formula  system  method  remark  energy change on moving the solute from a substitutional site in bulk Rh to the segregation site [eV]
Si at the Σ7 (321)[-111] symmetric tilt grain boundary in fcc Rh  substituting on the most compressed Rh site, one solute atom per 0.81 nm²  r²SCAN  this method missed its lab check  -0.06